DFT results

1. hydroxylated α-Al2O3(0001), with 15.3 bridging OH per nm², surface O atom (bonded to H and 2 Al, and to Ti of the adsorbate; donating 2 H bonds to O; level with the adsorbate-free surface's top heavy atom; one of 3 alike) beside intact adsorbed TiI4, coverage 0.73 per nm²: r2SCAN on r2SCAN+rVV10 geometries ground-state Bader charge of O -1.47 e, atoms-in-molecules (AIM) charge on O with the core vacancy present and its charge counted -0.94 e, CLS_max − CLS_min for O 1s over like atoms (initial state) 0.23 eV
2. α-quartz silicon(IV) oxide, carbon atom occupying an oxygen lattice site, charge -2, atom: O with 1 Si at 1.54 Å, 1.9 Å from the defect: r²SCAN ground-state Bader charge of O -1.54 e, Bader charge difference Δq of O (defective minus pristine crystal) 0.08 e
3. bare, unpassivated (-111) surface of the monoclinic polymorph of HfO2, O atom (in CHO2; bonded to C, and to Hf of the surface; one of 2 alike) of reacted HCOOH (split into CHO2 (on Hf) and H (on O)), adsorbed at an areal density of 0.76/nm²: r2SCAN on r2SCAN+rVV10 geometries (remark: other products may be lower) ground-state Bader charge of O -1.25 e, atoms-in-molecules (AIM) charge on O with the core vacancy present and its charge counted -0.72 e, ΔN_Bader of the adsorbate (core-hole state minus ground state, overestimates charge transfer) 0.21
4. amorphous InGaZnO4 with 6.9 OH groups/nm², surface O atom (bonded to 2 Ga and In, and to Zn of the adsorbate; 2.4 Å below the adsorbate-free surface's top heavy atom) beside intact adsorbed ZnCl2, adsorbed at an areal density of 0.86/nm²: r2SCAN on r2SCAN+rVV10 geometries (remark: one small patch, and a learned potential made the glass; the surface is metastable, as it has a lower form; a bond of the surface opens) ground-state Bader charge of O -1.28 e, atoms-in-molecules (AIM) charge on O with the core vacancy present and its charge counted -0.81 e